We ran HSE06 ΔSCF on r²SCAN geometries on bismuth incorporated on the hafnium sublattice in monoclinic hafnia (charge -1, atom: O with 3 Hf at 2.11 to 2.20 Å and 1 Bi at 2.43 Å, 2.4 Å from the defect) (remark: such values missed their lab check) and found that its O 1s core-level shift relative to the same site in the perfect crystal is -0.64 eV and its O 1s binding energy minus its site-averaged value in the defect-free lattice is -0.38 eV. When an adlayer of acac on Al/Sc-terminated Al3Sc(111) (1.16 nm² cell, acac: acetylacetonate) is calculated with optB88-vdW//rev-vdW-DF2 (remark: not checked against measurements; the surface itself rearranges), the average formation energy per adsorbate at a coverage of 3.4 nm⁻², relative to gas-phase CH4, H2O and H2 is 2.96 eV. When trimethylindium adsorbed on a full inhibitor layer of (dimethylamino)trimethylsilane (bound by SiMe3(NMe2) → SiC5H14N* + ½ H2; 2.0 per nm²) on clean Mo(110) (A = 1.54 nm² per cell) is calculated with transition-state theory on r²SCAN+rVV10 (remark: not checked against measurements; with estimated vibrations), the Arrhenius E_a for molecular desorption at 250 °C is 0.40 eV, the log₁₀ of the Arrhenius prefactor for desorption of the intact molecule, in s⁻¹, at 250 °C is 16.3, the common logarithm of k_des in s⁻¹ for the molecularly adsorbed species leaving intact at 150 °C is 11.6, the common logarithm of k_des in s⁻¹ for the molecularly adsorbed species leaving intact at 250 °C is 12.5 and the common logarithm of k_des in s⁻¹ for the molecularly adsorbed species leaving intact at 350 °C is 13.1. When the oxidative addition Rh(CH2CHCH2)(CO)2(g) + HCl(g) → RhH(CH2CHCH2)Cl(CO)2(g) is calculated with ωB97X-D3(BJ) (remark: the path may end in a higher isomer of the product), the change in entropy from reactants to products at 298 K and 1 bar is -153.2 J/(mol K) and the vibrational zero-point term in Δ_rH is 12.2 kJ/mol. When bis(ethylcyclopentadienyl)ruthenium adsorbed on a full inhibitor layer of acetic acid (bound by AcOH + OH* → C2H3O2* + H2O; 3.4 per nm²), less one molecule per cell, on a-SiO2 with a surface OH coverage of 4.1 per nm² (lateral cell area 1.45 nm², under 10 Pa of gas) is calculated with transition-state theory on rev-vdW-DF2//r²SCAN+rVV10 (remark: not checked against measurements; one patch of a glass that a learned potential made; the slab has a lower form; with estimated vibrations), the log10 θ_eq of the intact molecule at 250 °C, neglecting reactions is -8.5. We ran r²SCAN ΔSCF on r²SCAN+rVV10 geometries on an O atom (bonded to H and C; donating an H bond to O) of intact adsorbed hexafluoroacetylacetone (enol) on Ru(0001), with a quarter layer of O in hcp hollows (2×2) (coverage 0.99 per nm²) (remark: its lab check passed, but had no case like this) and found that its O 1s BE (vs. E_F, one-point calibration to experiment) is 532.93 eV. We ran DFT-r2SCAN on antimony incorporated on the silicon sublattice in sinoite (disilicon dinitride oxide) (defect charge of +1) (remark: such values missed their lab check; the frozen core may make Si's shifts 10 to 20% too large) and found that its mean Si 2p BE shift vs. defect-free bulk in the initial-state approximation (3 atoms 3.1 Å from the defect centre, lower-valued of 2 groups at this distance) is 0.75 eV, its average initial-state Si 2p core-level shift (CLS, binding-energy scale) from pristine bulk for 2 atoms in the shell 3.1 Å from the defect center, higher in value of the shell's 2 environments is 0.80 eV, its initial-state Si 2p core-level binding energy shift relative to the pristine crystal for an atom 3.2 Å from the defect center is 0.78 eV and its initial-state Si 2p core-level binding energy shift relative to the pristine crystal for an atom 3.3 Å from the defect center is 0.62 eV. When gaseous SnH3 (name: tin trihydride) is calculated with binary-encounter-Bethe (BEB) theory on Hartree-Fock orbitals with an ωB97M-V threshold, the maximum of the total ionization cross section σ_ion(E) for electron collisions is 5.75 Å².